First-principles data

Calculations on a Zn atom (bonded to 4 O at 1.93 to 2.08 Å) in gallium zinc oxide (amorphous, 1 Ga per 5 Zn) (defect-free, melt-quenched sample 7) with HSE06 on r2SCAN geometries (remark: such values missed their lab check; a learned potential made the glass) yield a ⁶⁷Zn quadrupole coupling C_Q (eQV_zz/h) of 28.6 MHz.

Calculations on a Zn atom (bonded to 4 O; 3.96 Å from the defect) (the higher in coupling of 2 such) at an O vacancy holding one H (charge +1; as H on metal; the missing O was bonded to 3 Ga; nearest metals Ga at 1.9 Å, Ga at 2.4 Å, Ga at 2.8 Å, Zn at 2.9 Å and Zn at 3.4 Å) in amorphous Ga-Zn oxide (Ga:Zn = 1:1) with LAK on r2SCAN geometries (remark: such values missed their lab check; a learned potential made the glass; the sign means little, as η is near 1) yield a ⁶⁷Zn quadrupole coupling C_Q (eQV_zz/h) of -13.2 MHz.

Calculations on a Zn atom (bonded to 4 O; 2.75 Å from the defect) at interstitial H (charge -1; as a hydroxyl; nearest metals Zn at 2.5 Å, Zn at 2.5 Å, Zn at 2.5 Å, Zn at 2.8 Å and Ga at 3.2 Å) in amorphous multicomponent oxide with In, Ga and Zn cations in a mole ratio of 1:1:4 with r²SCAN (remark: such values missed their lab check; a learned potential made the glass; it may ionize in a larger cell; metals trap two of the electrons, and in HSE06 such forms are almost never as stable as charge +1) yield a ⁶⁷Zn quadrupole coupling C_Q (eQV_zz/h) of -18.1 MHz and an asymmetry parameter η of the electric field gradient tensor of 0.64.

With LAK on r2SCAN geometries, we obtain for a Zn atom (neighbours O at 1.92, 1.92 and 1.96 Å; H at 1.62 Å; nearest metal Ga at 2.85 Å; 1.62 Å from the defect) at interstitial H (charge -1; as H on metal; nearest metals Zn at 1.6 Å, Ga at 1.8 Å, Ga at 2.7 Å, Ga at 2.8 Å and Ga at 2.8 Å) in gallium zinc oxide (amorphous, 5 Ga per 1 Zn) (remark: such values missed their lab check; a learned potential made the glass; usually not the lowest form at this charge; the sign means little, as η is near 1) a ⁶⁷Zn quadrupole coupling C_Q (eQV_zz/h) of -9.1 MHz and an asymmetry parameter η of the electric field gradient tensor of 0.92.

Calculations on a Zn atom (bonded to 4 O; 3.95 Å from the defect) at interstitial H (charge -1; as H on metal; nearest metals Zn at 1.6 Å, Zn at 1.7 Å, In at 3.1 Å, In at 3.4 Å and Zn at 3.4 Å) in amorphous In-Ga-Zn oxide (In:Ga:Zn = 5:1:6) with LAK on r2SCAN geometries (remark: such values missed their lab check; a learned potential made the glass; usually not the lowest form at this charge; includes a lasting rearrangement of the glass) yield a ⁶⁷Zn quadrupole coupling C_Q (eQV_zz/h) of -22.8 MHz.

With LAK on r2SCAN geometries, we obtain for a Zn atom (bonded to 5 O; to 4 O without the defect; 3.60 Å from the defect) at an O vacancy holding one H (charge +1; as H on metal; the missing O was bonded to 1 In and 3 Zn; nearest metals Zn at 1.9 Å, Zn at 1.9 Å, In at 2.4 Å, Zn at 2.8 Å and In at 3.0 Å) in indium zinc oxide (amorphous, 1 In per 2 Zn) (remark: such values missed their lab check; a learned potential made the glass; includes a lasting rearrangement of the glass) a ⁶⁷Zn quadrupole coupling C_Q (eQV_zz/h) of 17.7 MHz.

With r²SCAN, we obtain for a Zn atom (bonded to 4 O at 1.89 to 2.23 Å) in amorphous multicomponent oxide with In, Ga and Zn cations in a mole ratio of 1:2:1 (defect-free, melt-quenched sample 6) (remark: such values missed their lab check; a learned potential made the glass) a ⁶⁷Zn quadrupole coupling C_Q (eQV_zz/h) of 27.4 MHz and an asymmetry parameter η of the electric field gradient tensor of 0.71.

Calculations on a Zn atom (neighbours O at 1.88, 1.92, 1.99 and 2.04 Å; nearest metal Zn at 2.94 Å; 2.89 Å from the defect) at an O vacancy (charge +2; the missing O was bonded to 1 Ga and 3 Zn; nearest metals Zn at 2.5 Å, Zn at 2.7 Å, Zn at 2.8 Å, Zn at 2.9 Å and Ga at 3.0 Å) in gallium zinc oxide (amorphous, 1 Ga per 2 Zn) with LAK on r2SCAN geometries (remark: such values missed their lab check; a learned potential made the glass; includes a lasting rearrangement of the glass) yield a ⁶⁷Zn quadrupole coupling C_Q (eQV_zz/h) of -21.5 MHz and an asymmetry parameter η of the electric field gradient tensor of 0.56.

Calculations on a Zn atom (bonded to 4 O; 3.60 Å from the defect) at an O vacancy with one H 3.7 Å away (charge -1; as H on metal; the missing O was bonded to 1 In and 2 Zn; the metals nearest to the vacant site are Zn at 1.7 Å, In at 1.8 Å, Zn at 1.8 Å, Zn at 3.0 Å and In at 3.4 Å) in amorphous In-Zn oxide (In:Zn = 2:1) with r²SCAN (remark: such values missed their lab check; a learned potential made the glass; it may ionize in a larger cell; metals trap two of the electrons, and in HSE06 such forms are almost never as stable as charge +1) yield a ⁶⁷Zn quadrupole coupling C_Q (eQV_zz/h) of -28.8 MHz and an asymmetry parameter η of the electric field gradient tensor of 0.13.

Calculations on a Zn atom (bonded to 4 O at 1.93 to 2.14 Å) in indium zinc oxide (amorphous, 1 In per 5 Zn) (defect-free, melt-quenched sample 5) with HSE06 on r2SCAN geometries (remark: such values missed their lab check; a learned potential made the glass) yield a ⁶⁷Zn quadrupole coupling C_Q (eQV_zz/h) of 31.3 MHz.

Calculations on a Zn atom (bonded to 5 O; to 4 O without the defect; 3.18 Å from the defect) at interstitial H (charge -1; as a hydroxyl; nearest metals Zn at 2.5 Å, Zn at 2.8 Å, In at 2.8 Å, In at 2.8 Å and Zn at 2.8 Å) in amorphous multicomponent oxide with In, Ga and Zn cations in a mole ratio of 5:1:3 with r²SCAN (remark: such values missed their lab check; a learned potential made the glass; it may ionize in a larger cell; metals trap two of the electrons, and in HSE06 such forms are almost never as stable as charge +1; includes a lasting rearrangement of the glass; the sign means little, as η is near 1) yield a ⁶⁷Zn quadrupole coupling C_Q (eQV_zz/h) of -23.3 MHz and an asymmetry parameter η of the electric field gradient tensor of 1.

Calculations on a Zn atom (bonded to 4 O; 2.84 Å from the defect) at interstitial H (charge +1; as a hydroxyl; nearest metals Zn at 2.3 Å, Zn at 2.4 Å, Zn at 2.5 Å, Ga at 2.8 Å and Zn at 2.8 Å) in amorphous multicomponent oxide with In, Ga and Zn cations in a mole ratio of 1:3:6 with HSE06 on r2SCAN geometries (remark: such values missed their lab check; a learned potential made the glass) yield a ⁶⁷Zn quadrupole coupling C_Q (eQV_zz/h) of -17.7 MHz.

Calculations on a Zn atom (bonded to 5 O; to 4 O without the defect; 3.32 Å from the defect) at interstitial H (charge -1; as a hydroxyl; nearest metals In at 2.7 Å, In at 2.7 Å, In at 2.9 Å, In at 3.3 Å and In at 3.3 Å) in amorphous In-Zn oxide (In:Zn = 5:1) with LAK on r2SCAN geometries (remark: such values missed their lab check; a learned potential made the glass; metals trap two of the electrons, and in HSE06 such forms are almost never as stable as charge +1; includes a lasting rearrangement of the glass) yield a ⁶⁷Zn quadrupole coupling C_Q (eQV_zz/h) of 13.8 MHz.

With r²SCAN, we obtain for a Zn atom (bonded to 5 O and 1 H; to 6 O without the defect; 1.87 Å from the defect) at an O vacancy with one H 3.9 Å away (charge -1; as H on metal; the missing O was bonded to 1 Ga and 3 Zn; the metals nearest to the vacant site are Ga at 1.6 Å, Zn at 1.6 Å, Ga at 2.0 Å, Ga at 3.2 Å and Ga at 3.3 Å) in amorphous multicomponent oxide with In, Ga and Zn cations in a mole ratio of 1:3:2 (remark: such values missed their lab check; a learned potential made the glass; it may ionize in a larger cell; metals trap two of the electrons, and in HSE06 such forms are almost never as stable as charge +1) a ⁶⁷Zn quadrupole coupling C_Q (eQV_zz/h) of 10.5 MHz and an asymmetry parameter η of the electric field gradient tensor of 0.46.

Calculations on a Zn atom (bonded to 4 O; 2.78 Å from the defect) at an O vacancy (charge +2; the missing O was bonded to 1 In and 3 Zn; nearest metals Zn at 2.1 Å, Zn at 2.1 Å, In at 2.5 Å, Zn at 2.8 Å and In at 3.3 Å) in indium zinc oxide (amorphous, 1 In per 3 Zn) with LAK on r2SCAN geometries (remark: such values missed their lab check; a learned potential made the glass) yield a ⁶⁷Zn quadrupole coupling C_Q (eQV_zz/h) of 34.0 MHz.

Calculations on a Zn atom (neighbours O at 1.95, 1.98 and 2.02 Å; H at 1.75 Å; nearest metal Zn at 3.11 Å; 1.75 Å from the defect) at interstitial H (charge -1; as H on metal; nearest metals Zn at 1.7 Å, In at 1.9 Å, Zn at 2.9 Å, Zn at 3.4 Å and Ga at 3.5 Å) in amorphous multicomponent oxide with In, Ga and Zn cations in a mole ratio of 2:1:3 with LAK on r2SCAN geometries (remark: such values missed their lab check; a learned potential made the glass; usually not the lowest form at this charge; includes a lasting rearrangement of the glass) yield a ⁶⁷Zn quadrupole coupling C_Q (eQV_zz/h) of 14.4 MHz and an asymmetry parameter η of the electric field gradient tensor of 0.74.

With LAK on r2SCAN geometries, we obtain for a Zn atom (bonded to 3 O; 3.16 Å from the defect) at an O vacancy with one H 3.5 Å away (charge -1; as H on metal; the missing O was bonded to 3 In and 1 Zn; the metals nearest to the vacant site are Zn at 1.5 Å, Zn at 1.7 Å, Zn at 1.8 Å, Zn at 2.4 Å and Zn at 3.2 Å) in amorphous InGaZnO4 (remark: such values missed their lab check; a learned potential made the glass; metals trap two of the electrons, and in HSE06 such forms are almost never as stable as charge +1; includes a lasting rearrangement of the glass) a ⁶⁷Zn quadrupole coupling C_Q (eQV_zz/h) of 51.6 MHz.

With r²SCAN, we obtain for a Zn atom (bonded to 4 O; 3.27 Å from the defect) at interstitial H (charge -1; as a hydroxyl; nearest metals Zn at 2.6 Å, In at 2.6 Å, In at 2.9 Å, In at 2.9 Å and In at 3.0 Å) in amorphous multicomponent oxide with In, Ga and Zn cations in a mole ratio of 2:1:2 (remark: such values missed their lab check; a learned potential made the glass; it may ionize in a larger cell; metals trap two of the electrons, and in HSE06 such forms are almost never as stable as charge +1) a ⁶⁷Zn quadrupole coupling C_Q (eQV_zz/h) of -21.9 MHz and an asymmetry parameter η of the electric field gradient tensor of 0.49.

Calculations on a Zn atom (bonded to 4 O at 1.83 to 2.34 Å) in amorphous multicomponent oxide with In, Ga and Zn cations in a mole ratio of 1:1:2 (defect-free, melt-quenched sample 7) with r²SCAN (remark: such values missed their lab check; a learned potential made the glass) yield a ⁶⁷Zn quadrupole coupling C_Q (eQV_zz/h) of 42.0 MHz and an asymmetry parameter η of the electric field gradient tensor of 0.82.

Calculations on a Zn atom (neighbours O at 1.97, 1.99 and 2.00 Å; H at 1.71 Å; nearest metal Ga at 3.06 Å; 1.71 Å from the defect) at interstitial H (charge -1; as H on metal; nearest metals Zn at 1.7 Å, In at 1.8 Å, In at 2.6 Å, In at 3.3 Å and Ga at 3.7 Å) in amorphous In-Ga-Zn oxide (In:Ga:Zn = 3:2:1) with r²SCAN (remark: such values missed their lab check; a learned potential made the glass; usually not the lowest form at this charge; the sign means little, as η is near 1) yield a ⁶⁷Zn quadrupole coupling C_Q (eQV_zz/h) of -9.7 MHz and an asymmetry parameter η of the electric field gradient tensor of 0.92.

With r²SCAN, we obtain for a Zn atom (bonded to 4 O at 1.94 to 2.10 Å) in amorphous Ga-Zn oxide (Ga:Zn = 2:1) (defect-free, quenched sample 6) (remark: such values missed their lab check; a learned potential made the glass) a ⁶⁷Zn quadrupole coupling C_Q (eQV_zz/h) of 20.8 MHz and an asymmetry parameter η of the electric field gradient tensor of 0.82.

With HSE06 on r2SCAN geometries, we obtain for a Zn atom (bonded to 4 O; 3.05 Å from the defect) (the lower in coupling of 2 such) at interstitial H (charge +1; as a hydroxyl; nearest metals In at 2.6 Å, In at 2.7 Å, In at 2.8 Å, Zn at 3.0 Å and In at 3.1 Å) in indium zinc oxide (amorphous, 1 In per 1 Zn) (remark: such values missed their lab check; a learned potential made the glass) a ⁶⁷Zn quadrupole coupling C_Q (eQV_zz/h) of -29.3 MHz.